Calculated properties

hexagonal Hf4SnC2Bi (P-6m2) / r2SCAN (remark: doubtful) / density of states within about 0.4 eV of the Fermi level 0.369 states/eV per atom
orthorhombic Ti3TaGe2Si6 (C222), neutral point defect V(Si) (14-fold site), 24-atom cell / r2SCAN / density of states within about 0.4 eV of the Fermi level 0.416 states/eV per atom
fcc iridium, neutral point defect V(Ir), 27-atom cell / PBEsol / density of states within about 0.4 eV of the Fermi level 0.991 states/eV per atom
NbCo4Ag (F-43m) / TM / density of states within about 0.4 eV of the Fermi level 1.138 states/eV per atom / spin polarisation near the Fermi level -49.27 % / largest spin moment on one atom 1.333 μB
CuMnZrS4 (Imma), neutral Mn-on-Zr antisite, 28-atom cell / HSE06 / density of states within about 0.4 eV of the Fermi level 0.232 states/eV per atom / spin polarisation near the Fermi level 98.58 % / net spin moment of the cell 19 μB / largest spin moment on one atom 4.154 μB
monoclinic WMoS2Te2 (P2_1/m), point defect P(S) (next to 3 W), 1 in 8 / r2SCAN+D3(BJ) / density of states within about 0.4 eV of the Fermi level 0.347 states/eV per atom
rhombohedral Ag2GaAl4 (R-3m) / PBEsol / density of states within about 0.4 eV of the Fermi level 0.314 states/eV per atom
L12 TiCo3 (Pm-3m), Au substituting for Co, 1 in 24 / MVS (remark: doubtful) / density of states within about 0.4 eV of the Fermi level 0.829 states/eV per atom / spin polarisation near the Fermi level -91.51 % / net spin moment of the cell 19.9 μB / largest spin moment on one atom 1.293 μB